Calculated properties

## alpha-Al2O3 (space group R-3c), vanadium (V, which isn't a vacancy) on Al's site, charge 0, spin 1, about C3 symmetry, nucleus: O with 3 Al at 1.84 to 1.97 Å and 1 V at 1.95 Å, 1.95 Å from the atom with the most spin, mean of 3 alike
r²SCAN on HSE06 geometries results
remark: in a test radical the isotropic part was over 25% off the all-electron value
isotropic part of the ¹⁷O hyperfine tensor: 0.96 MHz
¹⁷O dipolar hyperfine coupling T (A∥ = a_iso + 2T): -1.35 MHz

## crystalline SiO2 in the α-cristobalite form, (101) face, with 4.9 F atoms/nm², etch step (*O)SiF3 + Cl(g) → *O• + SiClF3(g) (Cl• breaking the last Si-O back bond, from the Si side; once the site has reacted with 2 HF), 1.63 nm² cell
HSE06-D3(BJ)//r²SCAN+rVV10 results
remark: this method missed its lab check on barriers; semilocal DFT tends to lower or remove radicals' barriers
Ea from the adsorbed state: 1.66 eV
reverse activation energy from the adsorbed products: 0.51 eV
effective activation energy Ea,eff (largest uphill climb from any state to a later one, desorption included): 1.66 eV

## beta-gallium sesquioxide (space group C2/m), Zr–Be complex (Zr_Ga–Be_Ga), charge +1, spin 1/2, on the Ga site with 4 O at a mean 1.84 Å and the Ga site with 6 O at a mean 2.00 Å, about C1 symmetry, nucleus: Be with 4 O at 1.60 to 1.87 Å, part of the defect, 1.87 Å from the atom with the most spin
DFT-HSE06 results
⁹Be hyperfine tensor principal value of least absolute size: 0.37 MHz
middle in absolute value of the three ⁹Be principal hyperfine couplings: 3.90 MHz
largest in absolute value of the three ⁹Be principal hyperfine couplings: 3.98 MHz

## GaSe-type In2SeTe bilayer in AbbA BccB stacking with the layers facing each other through their Se planes, each layer Se-In-In-Te from the interface outward, sites lettered from the bottom, anions in capitals
DFT (LDA) results
remark: not checked against measurements
distance from the top atomic plane of the lower layer to the bottom atomic plane of the upper layer: 2.773 angstrom
potential step (top vacuum minus bottom vacuum): 20.6 mV
interlayer shear frequency ωS in the rigid-layer model: 15.4 cm-1
layer-breathing mode (LBM) frequency for rigid layers: 24.2 cm-1
avg. ESP at upper-layer atoms minus avg. ESP at lower-layer atoms: 16.3 mV

## polar o-Hf0.75Zr0.25O2 with 6.25% of the cations replaced by Gd and 1.56% of the O sites left vacant as compensation, stress-free, one quasi-random Hf23Zr7Gd2O63 cell, uniform polarization reversal with oxygen crossing the cation planes, through Pbcm
DFT (LDA) results
remark: the same calculation in r2SCAN+rVV10 missed its lab check; real films switch at far lower fields
Ec,int from the path's maximum slope, forward direction: 18.7 MV/cm
homogeneous-switching coercive field from the path's steepest slope, backward: 17.6 MV/cm

## reaction Zr(CH3CH(CH2)CH3)I3* → Zr(CH3C(CH2)CH3)I3* + H* on Al-terminated D023-ZrAl3(110)
r²SCAN+rVV10//rev-vdW-DF2 results
remark: the same calculation in rev-vdW-DF2 missed its lab check; the barrier may be too low, as DFT didn't follow the whole path
activation energy from the adsorbed reactant: 0.53 eV

## aluminium nitride (space group P63mc), Sn on Al's site at the threading mixed (a+c) dislocation, Burgers vector 1/3⟨11-23⟩, line along [0001], glide plane (1-100), lowest core structure found, one defect per 10.0 Å of line
HSE06 on r²SCAN geometries results
remark: the same calculation in r2SCAN missed its lab check in Si; may not be converged with the cell's size
Eb to the dislocation (Eb > 0 attractive), EF − E_VBM = 1.35 eV: 1.02 eV
Eb to the dislocation (Eb > 0 attractive), EF − E_VBM = 4.15 eV: 3.91 eV

## zinc monoxide, vacancy–Cu complex (V_O–Cu_Zn), net spin 0 μB at charge +1 and 1 μB at charge 0
HSE06 + one-dimensional multiphonon theory results
remark: a lower electronic state was found; one charge is never the lowest (negative U); one vibration describes it poorly; from an extrapolated curve; other routes probably dominate; such values missed their lab check badly, and real capture can be far faster
electron capture cross section by direct multiphonon emission at room temperature for the defect in charge state +1: 9.9e-16 cm²
electron capture cross section by direct multiphonon emission at 150 K for the defect in charge state +1: 1.2e-18 cm²
electron capture cross section by direct multiphonon emission at 450 K for the defect in charge state +1: 9.5e-15 cm²
electron capture coefficient Cn at room temperature by direct multiphonon capture, initial charge state +1: 2.3e-08 cm³/s
activation energy of the electron capture cross-section near 300 K, charge state +1: 0.18 eV

## amorphous InGaZnO4 (cooled at 270 K/ps), O atom (bonded to 4 Zn; 3.09 Å from the defect) at an O vacancy with one H 4.0 Å away (charge +1; as H on metal; the missing O was bonded to 1 In and 2 Zn; the metals nearest to the vacant site are Zn at 1.8 Å, In at 2.2 Å, Zn at 2.3 Å, In at 2.8 Å and Ga at 3.1 Å)
HSE06 on r²SCAN geometries results
remark: such values missed their lab check; a learned potential made the glass; includes a lasting rearrangement of the glass
C_Q(¹⁷O): 4.21 MHz

## ZnO (wurtzite), Li content 8.33% and B content 8.33% of cation sites, stress-free, one quasi-random Zn40Li4B4O48 cell, lowest unconstrained path found for polarization reversal in 48 formula units
DFT-r2SCAN results
remark: not checked against measurements
polarization switching barrier: 57.8 meV per formula unit

## Zn2SnO4 (P4122) with W/(W+Sn) = 6.25% (7.7×10²⁰ cm⁻³), periodic array of neutral dopants, at the undoped r2SCAN lattice, no spin-orbit coupling
TASK on r²SCAN geometries results
remark: the same calculation in HSE06 missed its lab check; dopant states pin the Fermi level, so the carrier count is an estimate
m*_opt ∥ c (undoped host, rigid bands, same n): 0.363 m₀
in-plane (⊥ c) electron optical mass for the rigid-band host at equal carrier concentration: 0.356 m₀

## Sc-terminated ScSi(010) slab with S substituted at one Sc site 2.6 Å below the surface, axes c < a < b, S relaxes off the site
rev-vdW-DF2 results
remark: run without spin, though it may be magnetic
height of the sulfur atom over the uppermost atoms of the pristine surface: -3.67 angstrom
S off-centering distance: 1.04 angstrom
S–Si nearest-neighbour distance: 2.13 angstrom
Bader charge on S: -1.30 e
maximum atomic displacement d_max in the host: 0.41 angstrom

## SiGe:Zn (F-43m, N_Zn = 7.3×10²⁰ cm⁻³, 3.12% of Ge sites), ordered alloy, periodic array of neutral dopants, at the undoped r2SCAN lattice, no spin-orbit coupling
LAK on r²SCAN geometries results
remark: the same calculation in HSE06 missed its lab check; the band is ill-defined at some k-points; the mass is rough, as the band is strongly mixed
m*_opt (holes): 0.386 m₀
plasma energy Ep without background dielectric screening: 2.29 eV

## unpassivated clean GaN(11-20) surface, neutral Sc atom on Ga's site, 1.14 nm² cell
ωB97M-V//r²SCAN+rVV10 results
remark: r2SCAN+rVV10 missed its lab check
energy change on moving the solute from the fifth atomic layer to the top atomic layer (negative if favourable): -0.66 eV
segregation energy from the fifth to the second atomic layer (negative if favorable): -0.11 eV
ΔE_seg from the 5th to the 3rd atomic layer (negative favours segregation): -0.03 eV
E_seg(5→4) (negative = favourable): 0.03 eV

## rutile (titanium(IV) oxide), Co replacing Ti (Co_Ti), charge +2, spin 3/2, about Cs symmetry, nucleus: Co with 6 O at 1.81 to 1.91 Å, part of the defect, 1.83 Å from the atom with the most spin
r²SCAN on HSE06 geometries results
remark: not checked against measurements; a lower, rearranged state exists
⁵⁹Co NQCC: 94.2 MHz

## hafnium-doped, cation-deficient ZnO, hexagonal BN-like polymorph with planarity enforced, 4.17% dopant and 4.17% compensating vacancies on cation sites, stress-free, one quasi-random Zn44Hf2O48 cell
DFT-r2SCAN results
remark: the same calculation in HSE06 missed its lab check
calculated E_gap (counting any defect levels): 1.35 eV

## HI adsorbed on Si-terminated IrSi(011) (b < a < c) precovered with 8.9 I nm⁻², 1.57 nm² cell
optB88-vdW//rev-vdW-DF2 results
remark: the same calculation in rev-vdW-DF2 missed its lab check on clean surfaces
chemisorption or physisorption energy (negative if bound): -0.38 eV

## tetragonal (P42/nmc) ZrO2, clamped to the polar phase's (011) plane at +3% biaxial strain, in its own lowest orientation
HSE06 on r²SCAN+rVV10 geometries results
remark: not checked against measurements; the tetragonal cell is distorted, and is tetragonal only on average
highest occupied level relative to that of the polar Pca2_1 film, aligned at the anions: -0.01 eV
CBM relative to the polar Pca21 film's CBM, anion-aligned: -0.05 eV

## fourth transition state in the aqueous cleavage of the Sn-O bond of SnF3-OSi(OH)3 (a cluster model of a silicate of Sn) by HF2⁻, 3 further explicit waters, etchant at 1 mol/L, a path on which the metal first binds the new group; at this point: Sn-O breaks
ωB97M-V/SMD//B3LYP-D4 results
Wiberg bond index of the Sn–O bond to the leaving group: 0.14
IAO charge on the central Sn atom: 2.12 e
leaving-oxygen IAO charge: -0.89 e

## Ge(100)-p(2×2) (clean, buckled dimers), C atom (in C8H13Pt; bonded to H, 2 C and Pt; one of 4 alike) of reacted Pt(MeCp)Me3 (split into C8H13Pt (on Ge) and CH3 (on Ge)), coverage 0.78 per nm²
HSE06 ΔSCF on r²SCAN+rVV10 geometries results
remark: its lab check passed, but had no case like this; other products may be lower
C 1s core-level binding energy (CLBE, from the surface's pre-adsorption vacuum level, aligned to one measured peak): 289.44 eV

## gaseous TaEtCl, name: chloro(ethyl)tantalum
G0W0@ωB97X-D3(BJ)//ωB97X-D3(BJ) results
remark: not checked against measurements; a ground state's spin is unsure
vertical ionization energy from occupied level 13 (counted from the HOMO, degenerate levels as one): 24.6 eV

## the reaction NiI* → Ni* + I* on Al-terminated NiAl(100)
r²SCAN+rVV10//rev-vdW-DF2 results
remark: the same calculation in rev-vdW-DF2 missed its lab check
activation energy from the adsorbed reactant: 0.39 eV

## reactant adduct of the vapor-phase abstraction step Zn(C2H5)2 + Cl → Zn(CH3CH)(C2H5) + HCl, doublet
ωB97X-D3(BJ) results
C–H distance (bond broken in the reaction): 1.10 angstrom
Mayer bond index of the C-H bond that the reaction cleaves: 0.95
Cl–H separation for the bond created by the reaction: 3.19 angstrom
Mayer bond order of the Cl–H bond formed in the reaction: 0.00

## 2H-WS2 (space group P63/mmc), C on S's site next to a vacancy of S, 2H polytype, at the measured lattice, charge -1, Cs but nearly C3v symmetry, local vibrational mode: the 2nd highest of 3, mainly a stretch of W-C
DFT-r2SCAN results
harm. freq.: 771 cm-1
harmonic vibrational wavenumber after ¹²C → ¹³C isotopic substitution of the defect's C: 742 cm-1